Simulation summary

PBEsol gives the band of the C-H stretch of CH bonded to Al and two C (mixed with the C-H stretch of CH bonded to two C; one mode per cell) at the reacting site after the step RuCp2 → Ru(C5H5)* + C5H5* on bare aluminum (111) substrate (1.1 nm² cell) (remark: not checked against measurements; the product may have lower forms) an IR band intensity per simulation cell (electric field along the surface normal) of 0.0 km/mol.

r2SCAN gives C diffusion along the Σ3 (111)[1-10] symmetric tilt grain boundary in bcc Mo (remark: this method missed its lab check) a substitutional C energy relative to the most stable C site there of 1.28 eV and an interstitial carbon energy relative to the most stable carbon state there of 0.00 eV.